DFT results

At the r2SCAN ΔSCF level, a Zn atom (neighbours O at 1.90, 2.03 and 2.09 Å; H at 1.60 Å; nearest metal Zn at 2.60 Å; 1.6 Å from the defect) at an O vacancy holding one H (charge -1; as H on metal; the missing O was bonded to 1 In, 1 Ga and 2 Zn; nearest metals Zn at 1.8 Å, In at 2.0 Å, Ga at 2.2 Å, Zn at 2.3 Å and In at 3.4 Å) in amorphous InGaZnO4 (cooled at 270 K/ps) (remark: not checked against measurements; a learned potential made the glass; it may ionize in a larger cell; metals trap two of the electrons, and in HSE06 such forms are almost never as stable as charge +1; includes a lasting rearrangement of the glass; without the cell's charged background, about 0.2 eV higher per unit of positive charge) shows a core-level Zn 2p binding-energy shift (relative to its element's mean in the defect-free film) of 0.01 eV.